First-principles data

When the zirconium–carbon complex (Zr_Ga–C_O) in monoclinic gallium(III) oxide (q = -1, 6-coordinate Ga and 4-coordinate O sites, point group C1) is calculated with HSE06 at r²SCAN's lattice, the mean separation of the defect's carbon atom from 2 neighbouring gallium atoms is 1.891 Å.